Simulation summary

[PET-OMAD-S (machine-learned potential)] ZnO (zinc oxide) (space group F-43m): mean lattice thermal conductivity at 300 K = 50.83 W/(m K), mean lattice thermal conductivity at 300 K with a single isotope of each element = 56.35 W/(m K); vs experiment: ZnO (wurtzite, P63mc): thermal conductivity 60 W/(m K) (300 K)
[DFT-PBEsol] B3PSb2 (space group P3m1): volume = 16 Å³/atom
[r²SCAN+SOC] AuInRhY (space group Pmmm): energy of formation = -0.6 eV/atom
[DFT-PBEsol] As6BaSr8 (space group R-3) (remark: doubtful): mean electronic relative permittivity = 8.968, long-wavelength refractive index (mean over directions) = 2.995
[DFT-PBEsol] ordered Lu2CS0.5Se0.5 (space group P-6m2): density = 9.922 g/cm³, mean distance to the nearest neighbour = 2.519 Å, lattice constant a = 3.584 Å, lattice constant c = 12.56 Å, mean distance from the Lu site to its 3 nearest neighbours = 2.430 Å
[PET-MAD-S 1.6+D3(BJ) (machine-learned potential)] H4IK5 (space group Immm): energy of formation = -0.6 eV/atom
[DFT-HSE06] CoFe2Pt3 (space group C2/m): density of states within about 0.2 eV of the Fermi level = 0.261 states/eV per atom, spin polarisation near the Fermi level = -32.48 %, largest spin moment on one atom = 3.653 μB
[vdW-DF-C09] Br2Cs2I2Mg (space group I4/mmm): volume = 39 Å³/atom
[PBEsol+DMFT] TiMo2GaC2 (space group P63/mmc): largest lasting moment of a d shell in the paramagnet = 0.124 μB, largest instantaneous moment of a d shell = 1.747 μB, mass enhancement of the quasiparticles = 1.121
[MACE-MPA-0 (machine-learned potential)] AuCu6Zn (space group P4/mmm): shear modulus (Hill average) = 42.07 GPa, Young's modulus (Hill average) = 113.8 GPa, elastic constant C11 = 202.6 GPa, elastic constant C12 = 71.28 GPa, elastic constant C13 = 114.5 GPa, elastic constant C33 = 147.4 GPa
[DFT (LDA)] MgS6V2 (space group C2/m): volume = 21 Å³/atom
[DFT-PBEsol] ordered LiBa0.5Ca0.5Sb (space group P-3m1) (remark: doubtful: it relaxed to a cell whose proportions differ from the given one's by over 8%): highest zone-centre vibration of the computed cell = 380.3 cm⁻¹
[r²SCAN+SOC] FeRhSi2 (space group P4/mmm), on the lattice of FeCoSi2: net moment = 0.3 μB/atom
[DFT-HSE06] B2CrRe (space group Amm2): density of states within about 0.2 eV of the Fermi level = 0.424 states/eV per atom, mean Fermi velocity = 5.648 10⁵ m/s, shear modulus (Hill average) = 198.8 GPa, Young's modulus (Hill average) = 504.0 GPa, Poisson's ratio (Hill average) = 0.268, longitudinal speed of sound in a polycrystal = 7.231 km/s
[DFT-PBEsol] PbGeSeTe (space group R3m): energy of formation = -0.3 eV/atom
[DFT-r2SCAN] In4NP2As (space group Pmm2): lattice constant a = 4.041 Å, lattice constant b = 8.181 Å, lattice constant c = 5.658 Å, density = 5.417 g/cm³, mean distance to the nearest neighbour = 2.379 Å, mean distance from In to its nearest neighbour = 2.301 Å